Calculated properties

## La3Rh2Ga4 (C2/m)
r2SCAN meta-GGA results
CIELAB lightness L*: 77
CIELAB a*: 2
CIELAB b*: 3
chroma C*: 4

## GaPSnSr2 (No. 11)
r²SCAN+rVV10 results
CIELAB lightness L*: 68
CIELAB a*: 1
CIELAB b*: 0.00
chroma C*: 1